Calculated properties

1. amorphous Ga2O3, O atom (neighbours Ga at 1.93 Å (which has 6 O), Ga at 1.95 Å (5 O), Ga at 1.96 Å (5 O), Ga at 2.04 Å (4 O); 4.39 Å from the defect) at an O vacancy holding one H (charge 0; as H on metal; the missing O was bonded to 3 Ga; nearest metals Ga at 1.8 Å, Ga at 2.0 Å, Ga at 2.6 Å, Ga at 2.7 Å and Ga at 3.0 Å): HSE06 on r2SCAN geometries (remark: not checked against measurements; a learned potential made the glass; it may ionize in a larger cell; this form is never the stable one in HSE06) isotropic ¹⁷O hyperfine constant a_iso -74.2 MHz, principal ¹⁷O HFCC (smallest in magnitude) -67.1 MHz, principal value of A(¹⁷O) with the second-largest magnitude -67.2 MHz, ¹⁷O HFC tensor principal value of greatest magnitude -88.4 MHz